DFT results

According to GGA-PBEsol, the barium yttrium oxide Ba2Y2O5 in Ima2 has a Debye temperature from elastic wave velocities of 351.1 K.

At the GGA-PBEsol level, intermetallic Al3RhGa2 in Immm shows a Debye temperature from elastic wave velocities of 361.9 K.